DFT results

Within rev-vdW-DF2, Al(CH3)3 adsorbed on the (321) face of molybdenum with an existing adlayer of 1.8 acac/nm² (1.67 nm² cell, acac: acetylacetonate) (remark: an adsorbed state may be short-lived; it may split as it lands; the layer has a lower arrangement that the search missed) is found to have a shortest adsorbate-to-substrate Al–Mo bond distance of 2.69 Å, a shortest adsorbate-to-substrate C–Mo bond distance of 2.33 Å and a d_max(Al-C) within the adsorbate of 2.19 Å.